We ran a photodiode's simulation (drift-diffusion, with HSE06's gap and AMSET on r2SCAN's bands) on ilmenite-type TlSbO3 in R-3 (wavelength: 355, thickness: 2000, diameter: 80, bias: 5, gap: HSE06, bands: semilocal) and found that its photodiode f_3dB is 0.63 GHz, its photodiode quantum efficiency (QE) at 355 nm is 55 %, its product of 3 dB bandwidth and QE is 0.35 GHz and its saturation current density J_sat is 173.7 A/cm².
We ran a photodiode's simulation (drift-diffusion, with HSE06's gap and AMSET on r2SCAN's bands) on Al32O47 in C2, #5 (wavelength: 193, thickness: 2000, diameter: 50, bias: 3, gap: HSE06, bands: semilocal) and found that its photodiode f_3dB is 12.80 GHz, its product of 3 dB bandwidth and QE is 12.80 GHz and its saturation current density J_sat is 989.4 A/cm².
When La2ZnSnO6 in P21/c, #14 (wavelength: 193, thickness: 2000, diameter: 50, bias: 3, gap: HSE06, bands: semilocal) is calculated with a photodiode's simulation (drift-diffusion, with HSE06's gap and AMSET on r2SCAN's bands), the photodiode f_3dB is 3.48 GHz, the photodiode quantum efficiency (QE) at 193 nm is 100 %, the product of 3 dB bandwidth and QE is 3.48 GHz and the saturation current density J_sat is 524.7 A/cm².
When BiInSe3 in R3m, #160 is calculated with a photodiode's simulation (drift-diffusion, with HSE06's gap and carriers and r2SCAN+rVV10's spectrum), the photodiode f_3dB is 12.58 GHz, the product of 3 dB bandwidth and QE is 12.02 GHz, the saturation current density J_sat is 7663.4 A/cm² and the photodiode quantum efficiency (QE) at 850 nm is 96 %.
We ran a photodiode's simulation (drift-diffusion from r2SCAN and HSE06, with an input set by hand) on Th5SnO12 in Pca21 (wavelength: 248, thickness: 2000, diameter: 80, bias: 5, gap: HSE06, bands: semilocal, shift: 0.34) (remark: with an input set by hand) and found that its photodiode f_3dB is 2.08 GHz, its photodiode quantum efficiency (QE) at 248 nm is 91 %, its product of 3 dB bandwidth and QE is 1.90 GHz and its saturation current density J_sat is 647.2 A/cm².
When lanthanum gallium garnet in Pm, #6 is calculated with a photodiode's simulation (drift-diffusion, with HSE06's gap and AMSET on r2SCAN's bands), the photodiode f_3dB is 10.94 GHz, the product of 3 dB bandwidth and QE is 10.94 GHz, the saturation current density J_sat is 2603.5 A/cm² and the photodiode quantum efficiency (QE) at 213 nm is 100 %.
When YSbO4 in P-1 (wavelength: 193, thickness: 1000, diameter: 30, bias: 2, gap: HSE06, bands: semilocal) is calculated with a photodiode's simulation (drift-diffusion, with HSE06's gap and AMSET on r2SCAN's bands), the photodiode f_3dB is 10.06 GHz, the photodiode quantum efficiency (QE) at 193 nm is 100 %, the product of 3 dB bandwidth and QE is 10.06 GHz and the saturation current density J_sat is 1508.2 A/cm².
When dicopper selenide in P21/c, #14 (wavelength: 980, thickness: 1500, diameter: 20, bias: 2, gap: HSE06, bands: hse06) is calculated with a photodiode's simulation (drift-diffusion, with HSE06's gap and carriers and r2SCAN+rVV10's spectrum), the photodiode f_3dB is 5.23 GHz, the photodiode quantum efficiency (QE) at 980 nm is 97 %, the product of 3 dB bandwidth and QE is 5.06 GHz and the saturation current density J_sat is 695.8 A/cm².
We ran a photodiode's simulation (drift-diffusion, with HSE06's gap and AMSET on r2SCAN's bands) on PSe in P21/c, #14 (remark: for evenly absorbed light, since the calculation absorbs none) and found that its photodiode f_3dB is 7.83 GHz and its saturation current density J_sat is 2166.7 A/cm².
We ran a photodiode's simulation (drift-diffusion from r2SCAN+rVV10 and HSE06, with an input set by hand) on PtSiS3 in C2/m, #12 (wavelength: 355, thickness: 2000, diameter: 50, bias: 3, gap: HSE06, bands: semilocal, electron mobility: 300) (remark: with an input set by hand) and found that its photodiode f_3dB is 9.66 GHz, its photodiode quantum efficiency (QE) at 355 nm is 100 %, its product of 3 dB bandwidth and QE is 9.66 GHz and its saturation current density J_sat is 388.8 A/cm².
We ran a photodiode's simulation (drift-diffusion, with HSE06's gap and AMSET on r2SCAN's bands) on InHf2O4N in Cmcm, #63 (wavelength: 248, thickness: 2000, diameter: 50, bias: 3, gap: HSE06, bands: semilocal) and found that its photodiode f_3dB is 6.39 GHz, its photodiode quantum efficiency (QE) at 248 nm is 100 %, its product of 3 dB bandwidth and QE is 6.39 GHz and its saturation current density J_sat is 638.1 A/cm².
We ran a photodiode's simulation (drift-diffusion, with HSE06's gap and AMSET on r2SCAN's bands) on LiBe2InTe4 in I-42m, #121 (wavelength: 470, thickness: 400, diameter: 20, bias: 0.8, gap: HSE06, bands: semilocal) and found that its photodiode f_3dB is 33.08 GHz, its photodiode quantum efficiency (QE) at 470 nm is 99 %, its product of 3 dB bandwidth and QE is 32.68 GHz and its saturation current density J_sat is 4556.9 A/cm².
We ran a photodiode's simulation (drift-diffusion, with HSE06's gap and AMSET on r2SCAN's bands) on Ga5P3Se3 in Pmm2, #25 (wavelength: 430, thickness: 400, diameter: 20, bias: 0.8, gap: HSE06, bands: semilocal) and found that its photodiode f_3dB is 24.41 GHz, its photodiode quantum efficiency (QE) at 430 nm is 75 %, its product of 3 dB bandwidth and QE is 18.30 GHz and its saturation current density J_sat is 4639.8 A/cm².
When Sb4Se3S3 in P21/m is calculated with a photodiode's simulation (drift-diffusion, with HSE06's gap and AMSET on r2SCAN's bands), the photodiode f_3dB is 6.87 GHz, the product of 3 dB bandwidth and QE is 6.87 GHz, the saturation current density J_sat is 3644.0 A/cm² and the photodiode quantum efficiency (QE) at 405 nm is 100 %.
When CdZnGeSiAs4 in I-4, #82 (wavelength: 630, thickness: 500, diameter: 5, bias: 0, gap: HSE06, bands: semilocal) is calculated with a photodiode's simulation (drift-diffusion, with HSE06's gap and AMSET on r2SCAN's bands), the photodiode f_3dB is 135.26 GHz, the photodiode quantum efficiency (QE) at 630 nm is 99 %, the product of 3 dB bandwidth and QE is 133.41 GHz and the saturation current density J_sat is 20460.7 A/cm².
We ran a photodiode's simulation (drift-diffusion, with HSE06's gap and AMSET on r2SCAN's bands) on orthorhombic Bi2MoO6 (remark: for evenly absorbed light, since the calculation absorbs none) and found that its photodiode f_3dB is 2.71 GHz and its saturation current density J_sat is 3750.7 A/cm².
When PbSn3O8 in P2, #3 (wavelength: 355, thickness: 2000, diameter: 50, bias: 3, gap: HSE06, bands: semilocal, shift: 0.6) is calculated with a photodiode's simulation (drift-diffusion from r2SCAN+rVV10 and HSE06, with an input set by hand) (remark: with an input set by hand), the photodiode f_3dB is 10.13 GHz, the photodiode quantum efficiency (QE) at 355 nm is 100 %, the product of 3 dB bandwidth and QE is 10.13 GHz and the saturation current density J_sat is 468.2 A/cm².
We ran a photodiode's simulation (drift-diffusion, with HSE06's gap and AMSET on r2SCAN's bands) on PdPt2P6 in P21/c, #14 (wavelength: 630, thickness: 600, diameter: 10, bias: 0.5, gap: HSE06, bands: semilocal) and found that its photodiode f_3dB is 62.75 GHz, its photodiode quantum efficiency (QE) at 630 nm is 100 %, its product of 3 dB bandwidth and QE is 62.75 GHz and its saturation current density J_sat is 9788.7 A/cm².
When SiAs12O20 in I-4, #82 (wavelength: 248, thickness: 2000, diameter: 50, bias: 3, gap: HSE06, bands: semilocal) is calculated with a photodiode's simulation (drift-diffusion, with HSE06's gap and AMSET on r2SCAN's bands), the photodiode f_3dB is 0.31 GHz, the photodiode quantum efficiency (QE) at 248 nm is 13 %, the product of 3 dB bandwidth and QE is 0.04 GHz and the saturation current density J_sat is 50.7 A/cm².
We ran a photodiode's simulation (drift-diffusion, with HSE06's gap and AMSET on r2SCAN's bands) on Sc3InO6 in Ibca, #73 (wavelength: 193, thickness: 1200, diameter: 40, bias: 3, gap: HSE06, bands: semilocal) and found that its photodiode f_3dB is 14.69 GHz, its photodiode quantum efficiency (QE) at 193 nm is 100 %, its product of 3 dB bandwidth and QE is 14.69 GHz and its saturation current density J_sat is 2600.3 A/cm².
We ran a photodiode's simulation (drift-diffusion, with HSE06's gap and AMSET on r2SCAN's bands) on BiSbSeS3 in C2/m, #12 (wavelength: 530, thickness: 500, diameter: 5, bias: 0, gap: HSE06, bands: semilocal) and found that its photodiode f_3dB is 9.02 GHz, its photodiode quantum efficiency (QE) at 530 nm is 100 %, its product of 3 dB bandwidth and QE is 9.02 GHz and its saturation current density J_sat is 5035.0 A/cm².
We ran a photodiode's simulation (drift-diffusion, with HSE06's gap and AMSET on r2SCAN's bands) on BiAl2Se4 in P4/nnc and found that its photodiode f_3dB is 0.31 GHz, its product of 3 dB bandwidth and QE is 0.31 GHz, its saturation current density J_sat is 27.6 A/cm² and its photodiode quantum efficiency (QE) at 355 nm is 100 %.
We ran a photodiode's simulation (drift-diffusion, with HSE06's gap and AMSET on r2SCAN's bands) on dicalcium stannate in Pbam, #55 (wavelength: 193, thickness: 2000, diameter: 80, bias: 5, gap: HSE06, bands: semilocal) and found that its photodiode f_3dB is 6.35 GHz, its photodiode quantum efficiency (QE) at 193 nm is 100 %, its product of 3 dB bandwidth and QE is 6.35 GHz and its saturation current density J_sat is 575.4 A/cm².
We ran a photodiode's simulation (drift-diffusion, with HSE06's gap and carriers and r2SCAN+rVV10's spectrum) on RbNbS2 in P-6m2, #187 (wavelength: 780, thickness: 1500, diameter: 20, bias: 2, gap: HSE06, bands: hse06) and found that its photodiode f_3dB is 5.85 GHz, its photodiode quantum efficiency (QE) at 780 nm is 100 %, its product of 3 dB bandwidth and QE is 5.85 GHz and its saturation current density J_sat is 311.0 A/cm².